r2SCAN+rVV10 predicts that HfO2 + 12.5 at.% Sc (cation basis), orthorhombic Pbca, antipolar, with 3.12% of O sites empty to balance the dopant charge (clamped to the polar phase's (001) plane at +2% biaxial strain, in its own lowest orientation, one quasi-random Hf28Sc4O62 cell) (remark: not checked against measurements) has a shortest edge of the pseudocubic cell of 4.933 Å, a middle edge of the pseudocubic cell of 5.130 Å and a longest edge of the pseudocubic cell of 5.309 Å.